tin telluride (SnTe) [P63/mmc] was studied in DFT (PBE) (remark: doubtful: it includes the strain energy of another functional's geometry), where its energy relative to the Cmcm structure equals 93.75 meV/atom. Within DFT-LDA, rock-salt SnS is found to have an energy relative to the Cmcm structure of 9.44 meV/atom. Within r²SCAN+rVV10, NaV2O5 [Pmmn] (started as Pmn21) (remark: doubtful: it includes the strain energy of another functional's geometry) is found to have an energy relative to the Cmcm structure of -54.35 meV/atom.